Calculated properties

Within r2SCAN, Cl in place of Ni at the Σ = 7 (321) symmetric tilt grain boundary (tilt axis [-111]) in CsCl-type NiAl (replacing Ni at the most compressed boundary site, coverage of one solute atom per 0.92 nm²) (remark: not checked against measurements; the solute relaxes over 1 Å off that site) is found to have an energy of the segregated solute minus that of the solute on a substitutional site in bulk NiAl of -1.09 eV.
Within r2SCAN, the S_Ni substitutional defect at the coincidence interface between NiAl(110) and O-terminated SiO<sub>2</sub>(0001) (α-quartz) (solute replacing Ni, d = 0.2 Å from the interface plane, solute density 1/1.74 nm⁻², coincidence cell 15:8, twist 30°, ε(SiO<sub>2</sub>) = 2.9%, 0.8%) (remark: not checked against measurements; an idealized interface, with no sites tried inside the SiO2; the partner has distorted; the solute relaxes over 1 Å off that site) is found to have an energy of the segregated solute minus that of the solute on a substitutional site in bulk NiAl of -3.51 eV.